DFT results

amorphous In-Zn mixed oxide with a molar In-to-Zn ratio of 5:1, In atom (bonded to 6 O; 3.83 Å from the defect) at an O vacancy holding two H (charge 0; as two H on metals; the missing O was bonded to 3 In; nearest metals In at 2.0 Å, In at 2.1 Å, In at 2.2 Å, In at 3.3 Å and Zn at 3.3 Å) by HSE06 on r2SCAN geometries (remark: such values missed their lab check, which had only other elements; a learned potential made the glass) → ¹¹⁵In quadrupolar coupling constant C_Q -336 MHz
amorphous In-Zn mixed oxide with a molar In-to-Zn ratio of 2:1, In atom (bonded to 5 O at 2.08 to 2.16 Å), defect-free, quenched sample 7 by LAK on r2SCAN geometries (remark: such values missed their lab check, which had only other elements; a learned potential made the glass) → ¹¹⁵In quadrupolar coupling constant C_Q -75 MHz
amorphous In-Ga mixed oxide with a molar In-to-Ga ratio of 3:1, In atom (bonded to 5 O at 2.10 to 2.24 Å), defect-free, quenched sample 7 by r2SCAN with semicore states (remark: such values missed their lab check, which had only other elements; a learned potential made the glass; the sign means little, as η is near 1) → ¹¹⁵In quadrupolar coupling constant C_Q -265 MHz
amorphous InGaZnO4 of low density (5.24 g/cm³), In atom (with a share of the trapped electrons; neighbours O at 2.12, 2.12, 2.16 and 2.50 Å; nearest metal Zn at 2.69 Å; 1.7 Å from the defect) at an O vacancy with one H 2.5 Å away (charge -1; as H on metal; the missing O was bonded to 2 In and 2 Zn; the metals nearest to the vacant site are In at 1.7 Å, Zn at 1.8 Å, In at 2.1 Å, Zn at 2.3 Å and Ga at 3.4 Å) by DFT (r2SCAN) (remark: such values missed their lab check, which had only other elements; a learned potential made the glass; it may ionize in a larger cell; metals trap two of the electrons, and in HSE06 such forms are almost never as stable as charge +1) → ¹¹⁵In quadrupolar coupling constant C_Q -312 MHz, EFG tensor asymmetry 0.54
a-In–Ga–Zn–O with cation ratio In:Ga:Zn = 3:2:1, In atom (bonded to 7 O; 3.92 Å from the defect) at interstitial H (charge -1; as a hydroxyl; nearest metals In at 2.4 Å, Zn at 2.4 Å, In at 2.5 Å, Ga at 2.6 Å and In at 3.1 Å) by DFT (r2SCAN) (remark: such values missed their lab check, which had only other elements; a learned potential made the glass; metals trap two of the electrons, and in HSE06 such forms are almost never as stable as charge +1) → ¹¹⁵In quadrupolar coupling constant C_Q 170 MHz, EFG tensor asymmetry 0.71
amorphous In-Ga oxide (In:Ga = 2:1), In atom (bonded to 6 O at 2.15 to 2.41 Å), defect-free, quenched sample 8 by LAK on r2SCAN geometries (remark: such values missed their lab check, which had only other elements; a learned potential made the glass) → ¹¹⁵In quadrupolar coupling constant C_Q -144 MHz
a-In–Ga–Zn–O with cation ratio In:Ga:Zn = 4:1:1, In atom (bonded to 5 O at 2.00 to 2.25 Å), defect-free, quenched sample 5 by LAK on r2SCAN geometries (remark: such values missed their lab check, which had only other elements; a learned potential made the glass; the sign means little, as η is near 1) → ¹¹⁵In quadrupolar coupling constant C_Q -297 MHz
amorphous In-Ga mixed oxide with a molar In-to-Ga ratio of 1:1, In atom (bonded to 6 O; 3.18 Å from the defect) at interstitial H (charge -1; as H on metal; nearest metals In at 1.8 Å, In at 2.1 Å, Ga at 2.7 Å, In at 3.2 Å and Ga at 3.4 Å) by LAK on r2SCAN geometries (remark: such values missed their lab check, which had only other elements; a learned potential made the glass; usually not the lowest form at this charge; includes a lasting rearrangement of the glass) → ¹¹⁵In quadrupolar coupling constant C_Q 207 MHz
amorphous In-Ga-Zn oxide (In:Ga:Zn = 10:1:1), In atom (bonded to 6 O at 2.14 to 2.28 Å), defect-free, quenched sample 7 by r2SCAN with semicore states (remark: such values missed their lab check, which had only other elements; a learned potential made the glass) → ¹¹⁵In quadrupolar coupling constant C_Q 184 MHz
a-In–Ga–Zn–O with cation ratio In:Ga:Zn = 3:1:1, In atom (bonded to 6 O; 2.80 Å from the defect) at an O vacancy with one H 2.8 Å away (charge -1; as H on metal; the missing O was bonded to 3 In and 1 Ga; the metals nearest to the vacant site are Ga at 1.4 Å, In at 2.0 Å, In at 2.5 Å, In at 3.6 Å and Ga at 3.9 Å) by LAK on r2SCAN geometries (remark: such values missed their lab check, which had only other elements; a learned potential made the glass; metals trap two of the electrons, and in HSE06 such forms are almost never as stable as charge +1) → ¹¹⁵In quadrupolar coupling constant C_Q 153 MHz
amorphous-phase In2O3, In atom (bonded to 6 O at 2.10 to 2.35 Å), defect-free, quenched sample 6 by LAK on r2SCAN geometries (remark: such values missed their lab check, which had only other elements; a learned potential made the glass) → ¹¹⁵In quadrupolar coupling constant C_Q 172 MHz
amorphous In-Zn mixed oxide with a molar In-to-Zn ratio of 1:1, In atom (bonded to 6 O; 3.84 Å from the defect) at an O vacancy with one H 2.2 Å away (charge -1; as H on metal; the missing O was bonded to 2 In and 1 Zn; the metals nearest to the vacant site are Zn at 1.7 Å, In at 1.7 Å, In at 1.9 Å, Zn at 3.1 Å and Zn at 3.5 Å) by HSE06 on r2SCAN geometries (remark: such values missed their lab check, which had only other elements; a learned potential made the glass; it may ionize in a larger cell; metals trap two of the electrons, and in HSE06 such forms are almost never as stable as charge +1) → ¹¹⁵In quadrupolar coupling constant C_Q -200 MHz